DFT results

crystal & case & theory & remark & result \\
\hline
bare Ru(0001) & ordered monolayer of the amine C12H27N (R-NH2 → RNH2*, R = dodecyl), 3.97 molecules per nm², 1 per cell & optB88-vdW on rev-vdW-DF2 geometries & not checked against measurements & reaction energy per molecule (from the uncoated surface and the gas, negative if favourable) -2.46 eV \\
bare Cu2O(111) & ordered monolayer of the phosphonic acid C11H26NO3P (R-PO(OH)2 → RPO3H* + H*, R = 11-aminoundecyl, H* on a surface anion), 3.23 molecules per nm², 1 per cell & r2SCAN+rVV10 on rev-vdW-DF2 geometries & not checked against measurements; a non-stoichiometric surface may be more stable; includes a rearrangement of the surface & reaction energy per molecule (from the uncoated surface and the gas, negative if favourable) -3.20 eV \\
pristine TiN(100) & ordered monolayer of the phosphonic acid C4H11O3P (R-PO(OH)2 → RPO3H* + ½ H2, R = butyl), packing density 4.48 molecules/nm², 2 per supercell & optB88-vdW on rev-vdW-DF2 geometries & not checked against measurements & reaction energy per molecule (from the uncoated surface and the gas, negative if favourable) -3.64 eV \\
clean Ir(111) & ordered monolayer of the thiol C8H18S (R-SH → RS* + ½ H2, R = octyl), packing density 3.93 molecules/nm², 1 per supercell & optB88-vdW on rev-vdW-DF2 geometries & not checked against measurements; a thicker slab probably binds a little more strongly & reaction energy per molecule (from the uncoated surface and the gas, negative if favourable) -2.59 eV \\
clean Mo(110) & ordered monolayer of the thiol C6H6S (R-SH → RS* + ½ H2, R = phenyl), packing density 3.58 molecules/nm², 1 per supercell & rev-vdW-DF2 & not checked against measurements & reaction energy per molecule (from the uncoated surface and the gas, negative if favourable) -2.84 eV; reaction energy per area (from the uncoated surface and the gas, negative if favourable) -10.1 eV/nm²; work function of the uncoated surface 4.84 eV \\
bare monoclinic WO3(001) & ordered monolayer of the amine C18H39N (R-NH2 → RNH2*, R = octadecyl), 3.69 molecules per nm², 2 per cell & r2SCAN+rVV10 on rev-vdW-DF2 geometries & not checked against measurements & reaction energy per molecule (from the uncoated surface and the gas, negative if favourable) -3.07 eV \\
clean W(110) & ordered monolayer of the thiol C4H10S (R-SH → RS* + ½ H2, R = butyl), packing density 4.72 molecules/nm², 1 per supercell & rev-vdW-DF2 & not checked against measurements & reaction energy per molecule (from the uncoated surface and the gas, negative if favourable) -2.65 eV; reaction energy per area (from the uncoated surface and the gas, negative if favourable) -12.5 eV/nm²; work function of the uncoated surface 5.10 eV \\
bare Co(0001) & ordered monolayer of the phosphonic acid C8H19O3P (R-PO(OH)2 → RPO3H* + ½ H2, R = octyl), 3.17 molecules per nm², 1 per cell & BEEF-vdW on rev-vdW-DF2 geometries & not checked against measurements & reaction energy per molecule (from the uncoated surface and the gas, negative if favourable) -1.62 eV; work function of the uncoated surface 5.13 eV \\
hydrogen-terminated silicon (111) surface with a single hydrogen atom on every outermost silicon atom & ordered monolayer of the alkene C12H7F17 (Si-H* + R-CH=CH2 → Si-CH2CH2R*, R = 1H,1H,2H,2H-perfluorodecyl), packing density 2.61 molecules/nm², 1 per supercell & rev-vdW-DF2 & not checked against measurements & reaction energy per molecule (from the uncoated surface and the gas, negative if favourable) -2.03 eV; reaction energy per area (from the uncoated surface and the gas, negative if favourable) -5.3 eV/nm² \\
pristine m-ZrO$_{2}$($\bar{1}$11) & ordered monolayer of the carboxylic acid C13H26O2 (R-COOH → RCOO* + H*, R = dodecyl, H* on a surface anion), packing density 2.25 molecules/nm², 1 per supercell & rev-vdW-DF2 & not checked against measurements & reaction energy per molecule (from the uncoated surface and the gas, negative if favourable) -3.21 eV; reaction energy per area (from the uncoated surface and the gas, negative if favourable) -7.2 eV/nm² \\
clean Au(111) & ordered monolayer of the phosphonic acid C12H27O3P (R-PO(OH)2 → RPO3H* + ½ H2, R = dodecyl), packing density 3.43 molecules/nm², 1 per supercell & optB88-vdW on rev-vdW-DF2 geometries & not checked against measurements; without the herringbone reconstruction & reaction energy per molecule (from the uncoated surface and the gas, negative if favourable) -1.83 eV \\
β-Si3N4(0001) with 6.0 OH and 6.0 NH per nm² & ordered monolayer of the silanetriol C2H8O3Si (O-H* + R-Si(OH)3 → O-Si(OH)2R* + H2O, R = ethyl), 2 molecules per nm², 1 per cell & rev-vdW-DF2 & not checked against measurements; the silanes aren't cross-linked & reaction energy per molecule (from the uncoated surface and the gas, negative if favourable) -0.79 eV; reaction energy per area (from the uncoated surface and the gas, negative if favourable) -1.6 eV/nm² \\
clean Cu(111) & ordered monolayer of the thiol C11H24S (R-SH → RS* + ½ H2, R = undecyl), packing density 4.55 molecules/nm², 1 per supercell & rev-vdW-DF2 & not checked against measurements; without the metal adatoms that real thiolates bind & reaction energy per molecule (from the uncoated surface and the gas, negative if favourable) -1.97 eV; reaction energy per area (from the uncoated surface and the gas, negative if favourable) -9.0 eV/nm² \\
clean Ni(111) & ordered monolayer of the thiol C2H6S (R-SH → RS* + ½ H2, R = ethyl), packing density 3.85 molecules/nm², 1 per supercell & BEEF-vdW on rev-vdW-DF2 geometries & not checked against measurements & reaction energy per molecule (from the uncoated surface and the gas, negative if favourable) -1.25 eV; work function of the uncoated surface 5.28 eV \\
bare (0001)-oriented α-Al$_{2}$O$_{3}$ substrate & ordered monolayer of the amine C12H27N (R-NH2 → RNH2*, R = dodecyl), packing density 3.41 molecules/nm², 2 per supercell & optB88-vdW on rev-vdW-DF2 geometries & not checked against measurements & reaction energy per molecule (from the uncoated surface and the gas, negative if favourable) -3.11 eV \\
clean Ta(110) & ordered monolayer of the phosphonic acid C10H6F17O3P (R-PO(OH)2 → RPO3H* + ½ H2, R = 1H,1H,2H,2H-perfluorodecyl), packing density 3.26 molecules/nm², 1 per supercell & BEEF-vdW on rev-vdW-DF2 geometries & not checked against measurements & reaction energy per molecule (from the uncoated surface and the gas, negative if favourable) -3.29 eV; work function of the uncoated surface 4.99 eV \\